DFT results

With rVV10, we obtain for a sheet of MoSeTe in Pnma (3 layers) a cleavage energy Ecl of 0.44 J/m².
With MACE-MPA-0 (machine-learned potential), we obtain for triclinic CaGe₂O₅ (remark: doubtful) an E_form of -2.24 eV atom⁻¹.
With PBEsol, we obtain for ordered In₀.₇₅Al₀.₂₅P(112̄0) in No. 156 (4.1 Å slab) an E_vac − E_CBM of 3.70 eV.
Calculations on the (001) surface of C54 TiSi2 in Fddd (10.7 Å film) with PBE yield a workfunction of 3.68 eV. Experimentally, TiSi2 (Fddd) has a work function of 3.95 eV.
With PBE+D3(BJ), we obtain for PtNiO₄ in No. 12 a computed band gap of 0.39 eV.
With RPBE, we obtain for ScGaAlN₃(0 1 0) in No. 44 (6.5 Å slab) a valence band maximum below the vacuum level of 4.29 eV.
Calculations on a sheet of AgSb2AlSe5 in P3m1 (1 layer) with r2SCAN+rVV10 (remark: doubtful: it includes the strain energy of another functional's geometry) yield an E_form of -0.34 eV atom⁻¹.
Calculations on AlCl3 in C2/m with HSE06 yield a computed Eg (direct) of 6.624 eV.
Calculations on the (11-20) surface of WSiC2 in R3m (7.8 Å film) with r²SCAN yield a N(E) within ~0.2 eV of EF of 0.392 states/eV per atom.
With HSE06, we obtain for ordered Zn₀.₇₅Cd₀.₂₅SeO₃ in No. 2 (remark: doubtful: it includes the strain energy of another functional's geometry) an energy of mixing ΔE_mix (reference states: CdSeO₃ and ZnSeO₃, both in space group Pnma) of 4.654 meV per atom.
With LDA, we obtain for barium diselenide (BaSe₂) in No. 15 a computed band gap of 0.42 eV.
With PBEsol, we obtain for zinc-blende tantalum(IV) carbide(1 1 0) (5.0 Å slab) (remark: doubtful: it includes the strain energy of another functional's geometry) an E_surf of 2.50 J/m². Measurements on TaC (phase not stated) find a mean surface energy of 1.29 J/m² (1373 K).
Calculations on ordered Hf₀.₅Zr₀.₅Ge₀.₅Si₀.₅O₄ in No. 82 with MACE-MPA-0 (machine-learned potential) yield a single-crystal elastic constant C44 of 72.99 GPa, a highest phonon frequency at q = 0 for the cell used in the calculation of 795.6 cm⁻¹, an energy of mixing ΔE_mix (reference states: Zr₂GeSiO₈ and Hf₂GeSiO₈, both in space group I4̄) of 1.825 meV per atom, a Poisson's ratio from the Hill-averaged bulk and shear moduli of 0.317, a longitudinal sound velocity vl (polycrystalline) of 7.135 km s⁻¹ and a S-wave velocity of the polycrystalline material of 3.696 km s⁻¹.
With PBE+D3(BJ), we obtain for Ga₃PAsSb(112̄0) in No. 156 (4.1 Å slab) a valence band maximum below the vacuum level of 5.04 eV.
With PBE, we obtain for SnHfGeSiO8 in P2 an electron effective mass m* of 0.32 m₀.
With rev-vdW-DF2, we obtain for a neutral selenium-on-tungsten antisite (site 2 of 2) in TaW₃Se₈ in No. 187 (36-site supercell, all Δμ = 0 relative to the elemental phases) (remark: doubtful: it includes the strain energy of another functional's geometry) a formation energy of 4.59 eV.
Calculations on a 2D form of ordered GeTe₀.₅Se₀.₅ with PBE yield an E_form of -0.11 eV atom⁻¹.
With PBEsol, we obtain for ordered NbAs₀.₅P₀.₅(0 1 0) in No. 44 (3.4 Å slab) an E_vac − E_CBM of 4.86 eV.
Calculations on an iodine dopant on a sulfur site (site 1 of 3) in ordered ZrS₁.₅Se₀.₅ in No. 156 (1 of 12 replaced) with PBE (remark: doubtful: it includes the strain energy of another functional's geometry) yield a substitution energy E_sub of 0.57 eV.
With PBEsol, we obtain for ordered BaTi₀.₅Zr₀.₅O₃ in No. 225 an a of 8.166 Å.
Calculations on a neutral O vacancy in CuO in P42/mmc (32-atom cell, Cu-rich) with PBEsol yield a formation energy of 0.86 eV.
With PBE+D3, we obtain for an antimony dopant on a zinc site in CaZn₂As₂ in No. 164 (1 of 12 replaced) (remark: doubtful: it includes the strain energy of another functional's geometry) a substitution energy E_sub of 2.66 eV.
Calculations on a 2D form of ordered PbSe₀.₅S₀.₅ with LAK (remark: doubtful) yield a valence band maximum below the vacuum level of 6.93 eV.
With PET-MAD-S 1.6 (machine-learned potential), we obtain for a neutral fluorine interstitial defect in ordered HfS₀.₅Se₀.₅Te in No. 156 (24-site supercell, all Δμ = 0 relative to the elemental phases) (remark: doubtful: it includes the strain energy of another functional's geometry) a formation energy of -2.50 eV.